DFT-LDA gives the zinc cobalt carbide ZnCo₃C [Pm3̄m] a K0 of 264 GPa.

DFT (PBE) predicts that hcp hafnium [P6₃/mmc] (remark: without LO-TO splitting) has a maximum zone-center phonon frequency (no LO-TO splitting) of 99 cm^-1.

PW91 gives the magnesium copper aluminum oxide MgCuAl₄O₈ [F4̄3m] (+2% [001] uniaxial strain) a calculated band gap of 0.00 eV.

MACE-MPA-0 (machine-learned potential) predicts that SnSi₅C₆ [P3m1] has a volume of 11.4 Å³/atom.

PBEsol+D3(BJ) predicts that rhombohedral antimony triiodide [R3̄] has a harmonic average of the effective mass of holes over crystal directions of 1.553 mₑ.

SevenNet-l3i5 (machine-learned potential) predicts that the Mn-Pt-Ni compound MnPt₂Ni₉ [P3̄m1] (remark: without LO-TO splitting) has a maximum zone-center phonon frequency (no LO-TO splitting) of 264 cm^-1.

DFT (PBE) gives RuNiSi [F-43m] an E_form of 0.05 eV/atom.

DFT-LDA gives the sodium lithium lanthanum selenide NaLiLa₂Se₄ [P4/mmm] a calculated band gap of 0.43 eV.

DFT (PBEsol) predicts that the Cu-Ga-Cd compound CuGaCd [Pmmm] ((001) biaxial strain, ε = -0.75%) (remark: doubtful) has a mean biaxial stress (tension positive) of -1.681 GPa.

AM05 predicts that CoAgCu2 [Pmm2] (-1.6% uniaxial strain along [001]) has a density of states N(E) averaged over approximately EF ± 0.2 eV of 0.911 states/eV per atom, an average Fermi velocity of 2.864 10⁵ m/s, a spin polarisation of the electronic states near the Fermi level of -62.56 %, a largest single-site spin moment (m_max) of 1.498 Bohr magnetons, a total energy per atom referenced to zero strain of 1.661 meV/atom and a uniaxial stress σ (positive in tension) of -2.494 GPa.

PET-MAD-S 1.6+D3(BJ) (machine-learned potential) gives In2SeS [P-6m2] a K0 of 31 GPa.

PET-OMat-S (machine-learned potential) gives TaSiC2 [P3m1] (+3% biaxial strain in the (0001) plane) a total energy per atom referenced to zero strain of 24.69 meV/atom and a mean biaxial stress (tension positive) of 9.927 GPa.

HSE06@PBE gives 3C-silicon carbide (+3% [110] uniaxial strain) a calculated band gap of 1.97 eV. In experiments on unstrained SiC (3C, F-43m), the band gap is 2.36 eV (298 K).

DFT (PBEsol) predicts that the Ru-Pt-Ni compound Ru₃Pt₂Ni₃ [P4mm] has a density of states N(E) averaged over approximately EF ± 0.2 eV of 1.293 states/eV per atom.

r2SCAN meta-GGA gives GeSb [Pm-3m] a density of states N(E) averaged over approximately EF ± 0.2 eV of 0.503 states/eV per atom and an average Fermi velocity of 14.77 10⁵ m/s.

r2SCAN meta-GGA predicts that the scandium aluminum oxide ScAl₃O₆ [Cm] (+3.6% (100) biaxial strain, out-of-plane dimension fixed) has a mean distance to the closest neighbouring atom of 1.845 angstrom, a d_min(Al–first shell) of 1.784 angstrom and a maximum first-shell Al–neighbour separation r_max of 2.145 angstrom.

DFT (PBE) gives VSi [Cmmm] a density of states N(E) averaged over approximately EF ± 0.2 eV of 0.715 states/eV per atom and an average Fermi velocity of 4.474 10⁵ m/s.

DFT-LDA gives AgAu2Sn [Pmm2] (remark: doubtful: it includes the strain energy of another functional's geometry) an E_form of -0.08 eV/atom.

DFT (PBEsol) predicts that fluorite-type tin dioxide has an E_form of -1.49 eV/atom. When SnO2 (tetragonal, P42/mnm) is measured, the formation enthalpy is -577.63 kJ/mol (298 K).

PET-OMAD-S (machine-learned potential) predicts that Ti₂SiGe [Immm] has a frequency of the lowest Γ-point optical mode (negative values denote imaginary frequencies) of 122.1 cm^-1.

DFT (PBEsol) predicts that rock-salt CoO [Fm-3m] (remark: not the ground state) has an average Fermi velocity of 1.273 10⁵ m/s, a spin polarisation of the electronic states near the Fermi level of -79.35 %, an elastic tensor component C44 of -35.75 GPa and a largest single-site spin moment (m_max) of 2.490 Bohr magnetons. Experiment gives it a C44 of 80 GPa (NaCl structure, single crystal) and an ordered moment of 3.7 μB (rock salt, for Co).

DFT-LDA gives the indium aluminum gallium nitride InAl₄GaN₆ [P3m1] ((101̄0) biaxial strain, ε = +1%) a calculated lowest direct band-gap energy E_dir of 1.409 eV.

MACE-MPA-0 (machine-learned potential) gives the Mo-Re-Co compound MoRe₆Co [P6̄m2] ((112̄0) biaxial strain, ε = +3%) a total energy per atom referenced to zero strain of 37.30 meV/atom and a mean biaxial stress (tension positive) of 12.87 GPa.

GFN1-xTB (tight binding) predicts that 4H-germanium [P6₃/mmc] (-4.5% (0001) biaxial strain, out-of-plane dimension fixed) has a total energy per atom referenced to zero strain of 59.14 meV/atom and a mean biaxial stress (tension positive) of -9.628 GPa.